First-principles data

We ran r2SCAN+rVV10 on Au₃AsSe₄ [Pmn2₁] and found that its volume is 26 Å³/atom.

When SnCa₃Se₄ [P4/mmm] is calculated with AMSET without the carriers' screening of phonons (r2SCAN's bands fitted to HSE06's, with spin-orbit coupling), the mobility of holes at 600 K by AMSET is 76 cm²/(V s), the peak power factor with holes at 600 K by AMSET is 8.7 μW/(cm K²), the Seebeck coefficient with 10¹⁹ holes per cm³ at 600 K by AMSET is 251 μV/K, the peak figure of merit with holes at 600 K for an assumed lattice is 0.43, the mobility of holes at 600 K by AMSET along the second-best axis is 114 cm²/(V s) and the rate at which polar phonons scatter holes in the pure crystal at 600 K is 181.2 per ps.

When ZnMgS₂ [P-4m2] is calculated with HSE, the lattice thermal conductivity in its best direction at 300 K by the Boltzmann equation in HSE06 is 18.77 W/(m K).

We ran r2SCAN+U on VLa₃O₆ [Cmc2₁] and found that its free path beyond which half of the heat is carried at 300 K by the Boltzmann equation in r2SCAN+U is 34.6 nm and its share of the heat-carrying phonons' scattering that is by four-phonon collisions at 300 K by the Boltzmann equation in r2SCAN+U is 7.8 %.

When Hf₃KTe₆ [P-3m1] is calculated with r²SCAN, the bulk modulus is 24 GPa.

When CuMgInTe3 [Cm] is calculated with r2SCAN+rVV10 with the gap of HSE06, with independent particles, the film's extinction coefficient k at 365 nm is 0.83 and the film's refractive index n at 365 nm is 2.87.

We ran r2SCAN+U on CaCr(PO4)2 [C2/m] (remark: the magnetic order is undecided) and found that its largest atomic moment is 1.79 μB, its magnetisation is 0.17 T and its lead of parallel spins over the best other order is 0.0 meV per magnetic atom.

We ran Boltzmann equation in PET-MAD, on a structure that the potential relaxed and DFT didn't on ZnGa2Te4 [I-4] (temperature: 300) and found that its share of the lattice thermal conductivity that is tunnelling between modes at 300 K by the Boltzmann equation in a learned potential is 0.67 %, its share of the heat-carrying phonons' scattering that is by four-phonon collisions at 300 K by the Boltzmann equation in a learned potential is 7.5 %, its free path beyond which half of the heat is carried at 300 K by the Boltzmann equation in a learned potential is 99.2 nm, its lattice thermal conductivity along a at 300 K by the Boltzmann equation in a learned potential is 5.79 W/(m K), its lattice thermal conductivity along b at 300 K by the Boltzmann equation in a learned potential is 5.79 W/(m K) and its lattice thermal conductivity along c at 300 K by the Boltzmann equation in a learned potential is 6.80 W/(m K).

We ran r2SCAN+rVV10 on In₄CdSb₄S [R3m] and found that its formation energy is -0.3 eV/atom.

We ran r²SCAN on VTeI [I-4m2] and found that its formation energy is -0.6 eV/atom.

We ran r2SCAN with the gap of HSE06, with independent particles on Ba2InTaO6 [Fm-3m] and found that its film's extinction coefficient k at 633 nm is 0.00 and its film's refractive index n at 633 nm is 2.05.

When In₂Sc₂S [R-3m] is calculated with r²SCAN, the resistivity at 300 K of a square wire 8 nm wide in r2SCAN, with any correction for spin-orbit coupling is 71.9 μΩ cm, the Drude lifetime of the electrons at 300 K in r2SCAN, with any correction for spin-orbit coupling is 3.7 fs, the phonon-limited resistivity at 77 K by Ziman's formula in r2SCAN, with any correction for spin-orbit coupling is 15.54 μΩ cm, the plasma energy in r2SCAN, with any correction for spin-orbit coupling is 4.46 eV, the rise of the phonon-limited resistivity with temperature at 300 K is 0.340 % per K and the ratio of the highest to the lowest resistivity by direction in r2SCAN, with any correction for spin-orbit coupling is 1.56.

We ran r2SCAN+rVV10 on AgHgO2 [P21/c] and found that its volume is 15 Å³/atom.

We ran AMSET without the carriers' screening of phonons (r2SCAN's bands fitted to HSE06's, with spin-orbit coupling) on stannite ZnCu₂SiTe₄ [I-42m] and found that its share of polar phonons in the pure crystal's scattering of holes at 600 K is 91 %, its ratio of the best axis's peak power factor with holes at 600 K by AMSET to the worst axis's at that doping is 1.0, its conductivity with 10¹⁹ holes per cm³ at 600 K by AMSET is 125 S/cm and its mobility with 10¹⁹ holes per cm³ at 600 K by AMSET is 78 cm²/(V s).

We ran r2SCAN+rVV10 on the (11-20) surface of CdZn4Se4S [R3m] and found that its surface energy is 0.6 J/m2.

We ran r²SCAN on AgPN₂ [I-42d] and found that its calculated band gap is 2.4 eV.

We ran HSE06, on the structure from r2SCANh, of the electrons alone, at long wavelengths on α-silver gallium oxide [R-3m] and found that its refractive index in HSE06 is 2.252 and its birefringence in HSE06 is 0.094.

We ran DD-RSH-CAM with spin-orbit coupling on monoclinic zinc diarsenide and found that its calculated excess of the least direct gap over the band gap by DD-RSH-CAM is 0.00 eV.

We ran r2SCAN, of the electrons alone, at long wavelengths on KGe₂N₃ [Cmc2₁] and found that its birefringence is 0.112 and its refractive index is 2.210.

We ran r2SCAN's bands fitted to HSE06's (without spin-orbit coupling) on Ga₃CuP₂Se₂ [P-4m2] (temperature: 600, bands: hse06, carriers: holes, doping: 19) and found that its band gap of the bands used, in HSE06 is 1.57 eV.

We ran r²SCAN on the (001) facet of Sn₂CdMgP₄ [I-4] (remark: may be polar) and found that its surface energy is 0.9 J/m2.

We ran r²SCAN on AuScS2 [R-3m] and found that its lattice thermal conductivity along a at 300 K by the Boltzmann equation in r2SCAN is 6.87 W/(m K), its lattice thermal conductivity along b at 300 K by the Boltzmann equation in r2SCAN is 6.87 W/(m K), its lattice thermal conductivity along c at 300 K by the Boltzmann equation in r2SCAN is 9.56 W/(m K), its free path beyond which half of the heat is carried at 300 K by the Boltzmann equation in r2SCAN is 28.7 nm, its mean lattice thermal conductivity with one isotope of each element at 300 K by the Boltzmann equation in r2SCAN is 7.78 W/(m K) and its share of the heat-carrying phonons' scattering that is by four-phonon collisions at 300 K by the Boltzmann equation in r2SCAN is 12.0 %.

We ran r²SCAN on the (001) facet of scheelite-type strontium molybdate [I4₁/a] and found that its surface energy is 0.5 J/m2.

When Pd₅ScSb [P4/mmm] is calculated with r²SCAN, the shear modulus is 55 GPa and the Young's modulus is 147 GPa.

When SnO₅Se [C2/c] is calculated with HSE, the calculated band gap is 3.8 eV.

When famatinite-type Ga₃InP₄ [I-42m] is calculated with HSE, the calculated least direct gap is 2.23 eV.

We ran HSE on TbTaO4 [P2/c] and found that its volume is 12 Å³/atom.

We ran r²SCAN on AgMg2AlTe4 [I-4] and found that its formation energy is -0.7 eV/atom.

When Cu₃ZnP₄O₁₄ [P1] is calculated with r2SCAN+U, the volume is 11 Å³/atom.

When AlZnPSe [R3m] is calculated with strained cells' levels (r2SCAN, without spin-orbit coupling), the holes' deformation potential is 2.4 eV.

We ran r2SCAN+rVV10 on the (20-1) surface of AuNb2Se6 [C2/m] and found that its work function is 5.0 eV.

We ran r2SCAN with the coupling to phonons on zirconium monogermanide [Cmcm] (spin-orbit: if heavy) and found that its Sommerfeld coefficient γ in r2SCAN, with any correction for spin-orbit coupling is 1.66 mJ/(mol K²).